{"compound": "α-cristobalite SiO₂(101) surface with a single-silanol density of 4.9 nm⁻²", "system": "reaction O-H* + Ru(PhEt)(Et-chd) → O-Ru(PhEt)(Et-chd·H)* (Ru(PhEt)(Et-chd) = (1-ethyl-1,4-cyclohexadiene)(ethylbenzene)ruthenium), 1.63 nm² cell, gas at 10 Pa", "method": "transition-state theory on r2SCAN+rVV10", "remark": "this method missed its lab check on sticking probabilities; a lower path may exist", "kB T² d ln k/dT for the reaction from the adsorbed state at 250 °C [eV]": 1.00, "log10 of the prefactor of the reaction from the adsorbed state in s⁻¹ at 250 °C": 12.5, "common logarithm of the forward reaction rate coefficient (per second, from the adsorbed state) at 250 °C": 2.9, "log10(k_rev/s⁻¹) at 250 °C": 7.9, "log10 of the site-normalised forward rate (s⁻¹) at 250 °C, reverse step neglected": -3.2}
{"compound": "pristine W(110)", "system": "reaction Zr(NMe2)4 → C8H23N4Zr* + H* (by C-H scission; Zr(NMe2)4 = tetrakis(dimethylamido)zirconium) at a full inhibitor layer of aniline (bound by aniline → C6H6N* + ½ H2; 2.7 per nm²), less one molecule per cell,, 1.48 nm² cell, gas at 10 Pa", "method": "transition-state theory on rev-vdW-DF2//r2SCAN+rVV10", "remark": "not checked against measurements; its electronic state is in doubt; with estimated vibrations", "kB T² d ln k/dT for the reaction from the adsorbed state at 250 °C [eV]": 0.44, "common logarithm of the forward reaction rate coefficient (per second, from the adsorbed state) at 250 °C": 3.7}